Formula	Space group	Functional	Result
LiAlGeSi<sub>6</sub>As<sub>2</sub>	P2<sub>1</sub>/m	hybrid DFT (HSE06)	κ<sub>ph</sub> at 300 K along the most thermally conductive direction, from the BTE at the HSE06 level 18.29 W/(m K)
Cu2SnS2Cl2	R-3m	DFT (r2SCAN)	G-modulus 13 GPa; elastic modulus 34 GPa